Simulation summary

[DFT (r2SCAN)] Ir2InSi in P2/m: average volume of iridium atoms by Bader partitioning = 19.0 Å3, average volume of indium atoms by Bader partitioning = 15.8 Å3, average volume of silicon atoms by Bader partitioning = 7.2 Å3
[DFT (r2SCAN)] copper zinc oxide Cu2ZnO4 in I41/a, #88: average volume of copper atoms by Bader partitioning = 8.4 Å3, average volume of zinc atoms by Bader partitioning = 8.9 Å3, average volume of oxygen atoms by Bader partitioning = 10.5 Å3
[r²SCAN+rVV10] Pb(NH3)2F2 in C2/m: average volume of lead atoms by Bader partitioning = 23.2 Å3, average volume of nitrogen atoms by Bader partitioning = 18.8 Å3, average volume of hydrogen atoms by Bader partitioning = 3.7 Å3, average volume of fluorine atoms by Bader partitioning = 17.5 Å3
[DFT (r2SCAN)] scandium magnesium hafnium nitride ScMgHf2N in P4/mmm, #123: average volume of scandium atoms by Bader partitioning = 12.9 Å3, average volume of magnesium atoms by Bader partitioning = 6.6 Å3, average volume of hafnium atoms by Bader partitioning = 27.9 Å3, average volume of nitrogen atoms by Bader partitioning = 13.6 Å3
[DFT (r2SCAN)] cesium rubidium molybdenum oxide Cs3RbMo2O8 in P-3m1, #164: average volume of cesium atoms by Bader partitioning = 36.8 Å3, average volume of rubidium atoms by Bader partitioning = 24.8 Å3, average volume of molybdenum atoms by Bader partitioning = 11.4 Å3, average volume of oxygen atoms by Bader partitioning = 19.8 Å3
[DFT (r2SCAN)] La2Ag intermetallic in I4/mmm, #139: average volume of lanthanum atoms by Bader partitioning = 31.2 Å3, average volume of silver atoms by Bader partitioning = 32.1 Å3
[DFT (r2SCAN)] yttrium aluminum titanium oxide YAlTiO5 in Pbam, #55: average volume of yttrium atoms by Bader partitioning = 12.2 Å3, average volume of aluminum atoms by Bader partitioning = 3.1 Å3, average volume of titanium atoms by Bader partitioning = 7.5 Å3, average volume of oxygen atoms by Bader partitioning = 12.9 Å3
[r²SCAN+rVV10] La4Si4I3 in C2/m, #12: average volume of lanthanum atoms by Bader partitioning = 23.6 Å3, average volume of silicon atoms by Bader partitioning = 24.0 Å3, average volume of iodine atoms by Bader partitioning = 44.7 Å3
[DFT (r2SCAN)] PrCOB (Ca4PrO(BO3)3) in Cm, #8: average volume of calcium atoms by Bader partitioning = 11.9 Å3, average volume of praseodymium atoms by Bader partitioning = 17.4 Å3, average volume of boron atoms by Bader partitioning = 1.6 Å3, average volume of oxygen atoms by Bader partitioning = 16.1 Å3
[DFT (r2SCAN)] Hf2ZrNi4Ge4 in Immm: average volume of hafnium atoms by Bader partitioning = 13.4 Å3, average volume of zirconium atoms by Bader partitioning = 14.5 Å3, average volume of nickel atoms by Bader partitioning = 12.9 Å3, average volume of germanium atoms by Bader partitioning = 17.4 Å3
[r²SCAN+rVV10] C12H9ClN2O in P-1, #2: average volume of carbon atoms by Bader partitioning = 9.9 Å3, average volume of hydrogen atoms by Bader partitioning = 5.9 Å3, average volume of oxygen atoms by Bader partitioning = 17.0 Å3, average volume of nitrogen atoms by Bader partitioning = 14.0 Å3, average volume of chlorine atoms by Bader partitioning = 31.7 Å3
[DFT (r2SCAN)] CaCu2Ge2 in P4/nmm: average volume of calcium atoms by Bader partitioning = 13.6 Å3, average volume of copper atoms by Bader partitioning = 15.7 Å3, average volume of germanium atoms by Bader partitioning = 20.6 Å3
[DFT (r2SCAN)] lithium strontium palladium arsenide LiSr2Pd4As3 in P-4m2, #115: average volume of lithium atoms by Bader partitioning = 3.5 Å3, average volume of strontium atoms by Bader partitioning = 18.3 Å3, average volume of palladium atoms by Bader partitioning = 22.2 Å3, average volume of arsenic atoms by Bader partitioning = 21.8 Å3
[DFT (r2SCAN)] Sr2Pt3ZnAl4 intermetallic in P-4m2, #115: average volume of strontium atoms by Bader partitioning = 17.9 Å3, average volume of platinum atoms by Bader partitioning = 35.1 Å3, average volume of zinc atoms by Bader partitioning = 20.8 Å3, average volume of aluminum atoms by Bader partitioning = 9.3 Å3
[DFT (r2SCAN)] lanthanum platinum germanide La3Pt4Ge4 in Immm, #71: average volume of lanthanum atoms by Bader partitioning = 21.5 Å3, average volume of platinum atoms by Bader partitioning = 24.2 Å3, average volume of germanium atoms by Bader partitioning = 18.6 Å3
[r²SCAN+U] CoBa2B6O12 in R-3, #148: average volume of barium atoms by Bader partitioning = 23.5 Å3, average volume of cobalt atoms by Bader partitioning = 9.6 Å3, average volume of boron atoms by Bader partitioning = 1.5 Å3, average volume of oxygen atoms by Bader partitioning = 14.6 Å3